Computed values

- cyclo[C(CHC)CHCHCHCH] adsorbed on Ru(0001): rev-vdW-DF2 net Bader charge of the adsorbate -0.84 e, adsorption-induced work function change at a coverage of one adsorbate per 1.02 nm² -0.85 eV, highest adsorbate normal-mode frequency (harmonic approximation) 3104 cm-1
- adsorbed Si(CH3)2 on Mo(110): rev-vdW-DF2 net Bader charge of the adsorbate -0.28 e, adsorption-induced work function change at a coverage of one adsorbate per 1.12 nm² -0.46 eV, highest adsorbate normal-mode frequency (harmonic approximation) 3039 cm-1